Simulation summary

Q: What does HSEsol give for hexagonal YH₃O₃?
A: The calculated band-gap energy is 5.34 eV.

Q: What does PBEsol give for TiRu₂Al (P4/mmm, no. 123) (uniaxial strain ∥ [001]: +3%)?
A: The calculated band-gap energy is 0.00 eV.

Q: What does r²SCAN+D3(BJ) give for SnPt₂S₃Se₃ (P3m1, no. 156) (uniaxial strain ∥ [11-20]: +1.5%)?
A: The calculated band-gap energy is 0.51 eV.

Q: What does GLLB-SC give for 8H-SiC (P63mc) (-1% uniaxial strain along [1-100])?
A: The calculated band-gap energy is 2.88 eV.
When unstrained SiC (8H, P63mc) is measured, the band gap is 2.86 eV (indirect, exciton gap).